Task: estimate the PBE0-D3(BJ)/SMD//B3LYP-D4 result for aqueous Zr–N bond cleavage by H2O in Zr(OH)$_{3}$-NHZr(OH)$_{3}$ (oxidized Zr nitride surface cluster) (extra explicit H2O: 3, medium: pure water, reaction: hydrolysis) (remark: this method missed its lab check; rough, as its top isn't a saddle; the metal has fewer neighbors than in many solids, so may react far more easily than its film; the metal may hold too few waters; ωB97M-V's barriers on metals are below measured ones; forms with a further bridge, which can be much lower, were left out).
Answer: Δ‡G at 25 °C (greatest increase from the reactants or any preceding local minimum) 38.5 kJ mol⁻¹ and common logarithm of the transition-state theory (TST) rate per bond per second in pure water at 25 °C 6.0

Task: estimate the DFT-r2SCAN result for titanium(III) nitride (TiN) in Fm$\bar{3}$m, #225 (under uniaxial strain perpendicular to (100), in-plane lattice parameters fixed) (remark: past the first instability in r2SCAN).
Answer: in-plane normal stress along [010] at maximum stress (tension positive) 15.2 GPa, normal stress σ acting in the plane at 90° to [010], at the highest point of the stress-strain curve (σ > 0 in tension) 15.2 GPa, d$_{min}$(Ti–N) at peak stress (neighbor pairs of the unstrained lattice) 2.12 Å and maximum Ti–N bond length at peak stress (bonds as defined in the unstrained crystal) 2.43 Å

Task: estimate the scalar-relativistic LDA result for a pair of neutral F and Rh atoms in vacuum (pair energy minus the sum of the isolated-atom energies, lowest state found) (remark: not checked against measurements).
Answer: interaction energy ΔE$_{int}$ at 1.1 Å 25.99 eV, interaction energy ΔE$_{int}$ at 1.2 Å 12.95 eV, interaction energy ΔE$_{int}$ at 1.3 Å 4.947 eV, interaction energy ΔE$_{int}$ at 1.4 Å 0.162 eV, interaction energy ΔE$_{int}$ at 1.5 Å -2.717 eV and interaction energy ΔE$_{int}$ at 1.6 Å -4.310 eV

Task: estimate the r2SCAN + SOC + Boltzmann transport with a constant mean free path result for 1T-hafnium(IV) telluride (r²SCAN geometry) (remark: the same calculation in r2SCAN missed its lab check; without dispersion, so weakly bound layers or chains may lie too far apart; it has a gap, or nearly one, in some functional, so may be no metal; the lattice has imaginary phonons at 295 K in one or more functionals; the mean Hall coefficient's sign depends on the scattering that is assumed; so anisotropic that a polycrystal's value can lie far from the mean).
Answer: normal Hall coefficient at 295 K (low field along a, negative for n-type conduction) -154 ×10⁻¹⁰ m³/C, ordinary part of the weak-field Hall coefficient at 295 K for H//c (R$_{H}$ < 0 if electron-like) 12.5 ×10⁻¹⁰ m³/C and ordinary Hall effect (OHE) coefficient averaged over orientations at 295 K (weak field, negative for electrons) -98.2 ×10⁻¹⁰ m³/C

Q: What does optB88-vdW//r2SCAN+rVV10 give for the reaction Ru(dmbd)(CO)3 → Ru(dmbd)(CO)2* + CO* (Ru(dmbd)(CO)3 = tricarbonyl(2,3-dimethylbutadiene)ruthenium) at a full inhibitor layer of acetic acid (bound by AcOH → C2H3O2* + ½ H2; 6.7 per nm²) on clean (111) surface of copper (supercell area of 1.48 nm²) (remark: not checked against measurements; a product has no bond to the surface, and might desorb; a surface atom is drawn up, over an unknown barrier)?
A: The reaction energy to the adsorbed products, relative to the separated reactants is 1.23 eV.

Task: estimate the r2SCAN+rVV10 result for wurtzite Zn$_{0.67}$Mg$_{0.33}$O doped with Sn (2.08% of cation sites), charge-compensated by cation vacancies (2.08% of cation sites) (σ = 0, single SQS configuration, Zn$_{30}$Mg$_{16}$SnO$_{48}$) (remark: the same calculation in HSE06 missed its lab check).
Answer: calculated energy band gap (counting any defect levels) 1.62 eV

Q: What does DFT-PBEsol give for the band of the bend of OH bonded to Si (mixed with the Si-O stretch of OH bonded to Si; the lower in wavenumber of 2 such; 2 modes per cell) at the reacting site before the step O-H* + O-HfCl3* → (O)2HfCl2* + HCl (earlier: HfCl4 binds at O-H and loses Cl as HCl) on SiO$_{2}$ (amorphous, surface OH: 4.1 nm⁻²) (simulation cell of 1.5 nm²) (remark: not checked against measurements; one small patch, and a learned potential made the glass)?
A: The IR intensity per cell with the field normal to the surface is 18 km/mol.

Q: What does PBE0-D3(BJ)/SMD//B3LYP-D4 with 12 explicit outer waters give for the aqueous equilibrium HS⁻ ⇌ S²⁻ + H⁺ (ligand, in any protonation state: sulfide) (remark: the method's mean absolute error on like measurements is 1.6 log units)?
A: The pKa value at 25 °C is 18.2.